Simulation summary

BEEF-vdW on rev-vdW-DF2 geometries run on (111) face of bare aluminum, ordered monolayer of the sulfonic acid C8H18O3S (R-SO3H → RSO3* + ½ H2, R = octyl), surface density 4.15 molecules per nm², 2 in each cell (remark: not checked against measurements; a thicker slab binds a little more weakly) finished: energy change per molecule on reaction of the gas with the uncoated surface (negative if energy is released) = -2.51 eV
rev-vdW-DF2 run on clean MgO(100), ordered monolayer of the thiol C4H10S (R-SH → RS* + H*, R = butyl, H* on a surface anion), surface density 3.25 molecules per nm², 2 in each cell (remark: not checked against measurements; protons moved, so the layer isn't quite the equation's product) finished: energy change per molecule on reaction of the gas with the uncoated surface (negative if energy is released) = -0.79 eV, area-normalized reaction energy with respect to the uncoated substrate and the vapor (negative values favorable) = -2.6 eV/nm²
BEEF-vdW on rev-vdW-DF2 geometries run on (111) face of bare nickel, ordered monolayer of the thiol C11H24S (R-SH → RS* + ½ H2, R = undecyl), surface density 5.5 molecules per nm², 2 in each cell (remark: not checked against measurements) finished: energy change per molecule on reaction of the gas with the uncoated surface (negative if energy is released) = -1.86 eV, WF of the uncoated surface = 5.28 eV
BEEF-vdW on rev-vdW-DF2 geometries run on clean α-Al2O3(1-102) surface, ordered monolayer of the sulfonic acid C18H38O3S (R-SO3H → RSO3* + H*, R = octadecyl, H* on a surface anion), surface density 2.74 molecules per nm², 2 in each cell (remark: not checked against measurements) finished: energy change per molecule on reaction of the gas with the uncoated surface (negative if energy is released) = -4.11 eV
BEEF-vdW on rev-vdW-DF2 geometries run on (111) face of bare rhodium, ordered monolayer of the sulfonic acid C6H6O3S (R-SO3H → RSO3* + ½ H2, R = phenyl), surface density 4.02 molecules per nm², 2 in each cell (remark: not checked against measurements) finished: energy change per molecule on reaction of the gas with the uncoated surface (negative if energy is released) = -1.06 eV, WF of the uncoated surface = 5.36 eV
BEEF-vdW on rev-vdW-DF2 geometries run on (111) face of bare iridium, ordered monolayer of the sulfonic acid C8H18O3S (R-SO3H → RSO3* + ½ H2, R = octyl), surface density 5.24 molecules per nm², 1 in each cell (remark: not checked against measurements; a thicker slab probably binds a little more strongly) finished: energy change per molecule on reaction of the gas with the uncoated surface (negative if energy is released) = -0.65 eV
BEEF-vdW on rev-vdW-DF2 geometries run on H–Si(110) (one H on each surface Si), ordered monolayer of the alkene C14H28 (Si-H* + R-CH=CH2 → Si-CH2CH2R*, R = dodecyl), surface density 4.79 molecules per nm², 2 in each cell (remark: not checked against measurements) finished: energy change per molecule on reaction of the gas with the uncoated surface (negative if energy is released) = -1.78 eV
optB88-vdW on rev-vdW-DF2 geometries run on (110) face of bare tantalum, ordered monolayer of the alcohol C8H18O (R-OH → RO* + ½ H2, R = octyl), surface density 3.72 molecules per nm², 2 in each cell (remark: not checked against measurements) finished: energy change per molecule on reaction of the gas with the uncoated surface (negative if energy is released) = -3.09 eV
rev-vdW-DF2 run on clean GaN(10-10), ordered monolayer of the thiol C11H24OS (R-SH → RS* + H*, R = 11-hydroxyundecyl, H* on a surface anion), surface density 4.06 molecules per nm², 2 in each cell (remark: not checked against measurements) finished: energy change per molecule on reaction of the gas with the uncoated surface (negative if energy is released) = -3.68 eV, area-normalized reaction energy with respect to the uncoated substrate and the vapor (negative values favorable) = -14.9 eV/nm²
r2SCAN+rVV10 on rev-vdW-DF2 geometries run on bare Pt(111), ordered monolayer of the phosphonic acid C12H24F3O3P (R-PO(OH)2 → RPO3H* + ½ H2, R = 12,12,12-trifluorododecyl), 3.75 molecules per nm², 1 per cell (remark: not checked against measurements) finished: energy change per molecule on reaction of the gas with the uncoated surface (negative if energy is released) = -2.01 eV, WF of the uncoated surface = 5.84 eV
BEEF-vdW on rev-vdW-DF2 geometries run on (100) face of bare copper, ordered monolayer of the thiol C6HF5S (R-SH → RS* + ½ H2, R = pentafluorophenyl), surface density 3.94 molecules per nm², 2 in each cell (remark: not checked against measurements; without the metal adatoms that real thiolates bind) finished: energy change per molecule on reaction of the gas with the uncoated surface (negative if energy is released) = -1.47 eV
rev-vdW-DF2 run on (0001) face of bare rhenium, ordered monolayer of the amine C8H19N (R-NH2 → RNH2*, R = octyl), surface density 5.08 molecules per nm², 1 in each cell (remark: not checked against measurements) finished: energy change per molecule on reaction of the gas with the uncoated surface (negative if energy is released) = -1.50 eV, area-normalized reaction energy with respect to the uncoated substrate and the vapor (negative values favorable) = -7.6 eV/nm², WF of the uncoated surface = 5.26 eV
r2SCAN+rVV10 on rev-vdW-DF2 geometries run on bare CoSi2(111), ending in a Si-Co-Si trilayer, ordered monolayer of the thiol C10H5F17S (R-SH → RS* + ½ H2, R = 1H,1H,2H,2H-perfluorodecyl), 2.73 molecules per nm², 1 per cell (remark: not checked against measurements) finished: energy change per molecule on reaction of the gas with the uncoated surface (negative if energy is released) = -2.36 eV, WF of the uncoated surface = 5.34 eV
optB88-vdW on rev-vdW-DF2 geometries run on wurtzite ZnO, clean (10-10) surface, ordered monolayer of the carboxylic acid C8H8O2 (R-COOH → RCOO* + H*, R = benzyl, H* on a surface anion), surface density 2.39 molecules per nm², 2 in each cell (remark: not checked against measurements) finished: energy change per molecule on reaction of the gas with the uncoated surface (negative if energy is released) = -3.15 eV
optB88-vdW on rev-vdW-DF2 geometries run on clean NiAl(110), ordered monolayer of the phosphonic acid C18H39O3P (R-PO(OH)2 → RPO3* + H2, R = octadecyl), surface density 4.33 molecules per nm², 1 in each cell (remark: not checked against measurements) finished: energy change per molecule on reaction of the gas with the uncoated surface (negative if energy is released) = -4.46 eV
r2SCAN+rVV10 on rev-vdW-DF2 geometries run on bare Ag(111), ordered monolayer of the carboxylic acid C7H6O2 (R-COOH → RCOO* + ½ H2, R = phenyl), 3.97 molecules per nm², 2 per cell (remark: not checked against measurements) finished: energy change per molecule on reaction of the gas with the uncoated surface (negative if energy is released) = -0.81 eV, WF of the uncoated surface = 4.53 eV
optB88-vdW on rev-vdW-DF2 geometries run on bare θ-TaN(0001), ending in Ta, ordered monolayer of the thiol C8H18S (R-SH → RS* + ½ H2, R = octyl), 5.38 molecules per nm², 2 per cell (remark: not checked against measurements; the uncoated surface has a lower, rebuilt form) finished: energy change per molecule on reaction of the gas with the uncoated surface (negative if energy is released) = -3.47 eV
BEEF-vdW on rev-vdW-DF2 geometries run on bare Au(111), ordered monolayer of the phosphonic acid C7H9O3P (R-PO(OH)2 → RPO3H* + ½ H2, R = benzyl), 3.92 molecules per nm², 2 per cell (remark: not checked against measurements; without the herringbone reconstruction) finished: energy change per molecule on reaction of the gas with the uncoated surface (negative if energy is released) = -0.15 eV, WF of the uncoated surface = 5.39 eV
optB88-vdW on rev-vdW-DF2 geometries run on bare RuAl(110), ordered monolayer of the amine C12H27N (R-NH2 → RNH2*, R = dodecyl), 5.32 molecules per nm², 2 per cell (remark: not checked against measurements; r2SCAN+rVV10's magnetism here may be an artefact) finished: energy change per molecule on reaction of the gas with the uncoated surface (negative if energy is released) = -2.24 eV
r2SCAN+rVV10 on rev-vdW-DF2 geometries run on 4H-polytype SiC(0001) with every topmost Si atom bearing one OH, ordered monolayer of the silanetriol C6H7F9O3Si (O-H* + R-Si(OH)3 → O-Si(OH)2R* + H2O, R = 1H,1H,2H,2H-perfluorohexyl), surface density 3.05 molecules per nm², 1 in each cell (remark: not checked against measurements; on the hexagonally stacked one of this polytype's two terraces; the silanes aren't cross-linked) finished: energy change per molecule on reaction of the gas with the uncoated surface (negative if energy is released) = -1.11 eV
rev-vdW-DF2 run on bare WC(0001), ending in W, ordered monolayer of the phosphonic acid C12H27O3P (R-PO(OH)2 → RPO3H* + ½ H2, R = dodecyl), surface density 4.55 molecules per nm², 1 in each cell (remark: not checked against measurements) finished: energy change per molecule on reaction of the gas with the uncoated surface (negative if energy is released) = -3.86 eV, area-normalized reaction energy with respect to the uncoated substrate and the vapor (negative values favorable) = -17.6 eV/nm², WF of the uncoated surface = 5.15 eV
rev-vdW-DF2 run on clean AlN(10-10), ordered monolayer of the sulfonic acid C4H10O3S (R-SO3H → RSO3* + H*, R = butyl, H* on a surface anion), surface density 2.59 molecules per nm², 2 in each cell (remark: not checked against measurements) finished: energy change per molecule on reaction of the gas with the uncoated surface (negative if energy is released) = -5.18 eV, area-normalized reaction energy with respect to the uncoated substrate and the vapor (negative values favorable) = -13.4 eV/nm²
optB88-vdW on rev-vdW-DF2 geometries run on pristine (0001) surface of hexagonal La2O3, ordered monolayer of the carboxylic acid C9H18O2 (R-COOH → RCOO* + H*, R = octyl, H* on a surface anion), surface density 3.74 molecules per nm², 2 in each cell (remark: not checked against measurements; includes a rearrangement of the surface) finished: energy change per molecule on reaction of the gas with the uncoated surface (negative if energy is released) = -2.89 eV
BEEF-vdW on rev-vdW-DF2 geometries run on bare β-Mo2N(001), ordered monolayer of the carboxylic acid C7H6O2 (R-COOH → RCOO* + ½ H2, R = phenyl), surface density 3.69 molecules per nm², 2 in each cell (remark: not checked against measurements; r2SCAN+rVV10's magnetism here may be an artefact; the uncoated surface has a lower, rebuilt form) finished: energy change per molecule on reaction of the gas with the uncoated surface (negative if energy is released) = -2.40 eV